First-principles data

## CH₃CCH₃* dissociation into CH₃CCH₂* and H* on the Si-terminated C49-TiSi₂(021) surface (a < c < b)
RPBE//rev-vdW-DF2 results
remark: not checked against measurements
ΔrE for separately adsorbed species: -0.18 eV